DFT results

Compound	Symmetry	Functional	Result
LaGeSe3	P21/c	r²SCAN+D4	E_f -1.27 eV per atom
NbMo2O8	C2/m	r²SCAN+rVV10	average volume per atom 15.2 Å³ per atom